Computed values

## unsupported (111) nanosheet comprising 5 cationic layers of orthorhombic Pca21-HfO2, polar c axis, 45 Å² surface cell with 1 H2O adsorbed per face and 1 H⁺ moved from the P+ face to the P− face
r²SCAN+rVV10 results
remark: not checked against measurements
mean bond length of O bound to 2 cations (at the polarization's positive face): 2.02 Å
mean Bader charge of O bound to 2 cations (at the polarization's positive face): -1.28 e
mean bond length of O bound to 3 cations (at the polarization's positive face): 2.16 Å
mean Bader charge of O bound to 3 cations (at the polarization's positive face): -1.32 e
mean bond length of O bound to 4 cations (at the polarization's positive face): 2.18 Å
mean Bader charge of O bound to 4 cations (at the polarization's positive face): -1.34 e

## free-standing (111) slab of monoclinic (P21/c) Hf0.5Zr0.5O2 with 5 cation layers, Hf and Zr occupying alternate planes, -1.5% equibiaxial strain, adsorbate-free
r²SCAN+rVV10 results
remark: not checked against measurements
mean bond length of O bound to 2 cations (at the face with the lower vacuum level): 1.99 Å
mean Bader charge of O bound to 2 cations (at the face with the lower vacuum level): -1.26 e
mean bond length of O bound to 3 cations (at the face with the lower vacuum level): 2.13 Å
mean Bader charge of O bound to 3 cations (at the face with the lower vacuum level): -1.33 e
mean bond length of O bound to 4 cations (at the face with the lower vacuum level): 2.19 Å
mean Bader charge of O bound to 4 cations (at the face with the lower vacuum level): -1.35 e